formula; space group; method; remark; effective mass of electrons [m₀]
Ag3Al2GaSe6; C2, monoclinic; DFT (LDA); doubtful: the gap is so narrow that the bands may be inverted; 0.06
Cs2SnCl5I; I4mm, tetragonal; r2SCAN+D3(BJ); -; 0.48
LuNbN2; P63/mmc; DFT-r2SCAN; doubtful; 0.33
FrOsF6; R-3, rhombohedral; DFT-PBEsol; doubtful; 5.65
Ga4C2SSe; I-4; DFT (LDA); -; 0.31
SrTl2O2; R-3m, rhombohedral; rev-vdW-DF2; -; 0.24
In2Ga4NP4As; P1, triclinic; DFT-PBEsol; doubtful: the gap is so narrow that the bands may be inverted; 0.05
GeCdZn5Se7; R3m, rhombohedral; DFT-r2SCAN; doubtful; 0.81